With PET-MAD-S 1.6 (machine-learned potential), we obtain for Si5C3Ge2 [R3m] a volume per atom of 13.9 A^3/atom. With PBE, we obtain for Ga6SbPS4 [C2/m] a volume per atom of 19.5 A^3/atom. Calculations on YGa3O6 [R3] (-2% (0001) biaxial strain) with r2SCAN+D3(BJ)-ATM yield a volume per atom of 10.3 A^3/atom. With MACE-MPA-0 (machine-learned potential), we obtain for TaNb3As2Bi2 [Pmm2] (uniaxial strain ε = +3% along [001]) a strain energy of 3.823 meV atom⁻¹ and a σ (uniaxial, tension positive) of 1.956 GPa. Calculations on trigonal Te [P3221] (-4.5% uniaxial strain along [1-100]) with r2SCAN+rVV10 yield a strain energy of 4.854 meV atom⁻¹ and a σ (uniaxial, tension positive) of -1.014 GPa. Calculations on rock-salt NbN (fixed ZrN cell) with AM05 (remark: doubtful) yield a mean magnitude of the group velocity on the Fermi surface of 7.294 10⁵ m/s. Calculations on TaVO5 [P21/m] (shear strain of +2.25% between the [100] and [010] directions) with AM05 yield a calculated electronic band gap of 1.49 eV. Calculations on GaAl2PAs2 [P3m1] (-1% (0001) biaxial strain) with GW (G0W0 from PBE) yield a calculated E_g^dir of 2.404 eV.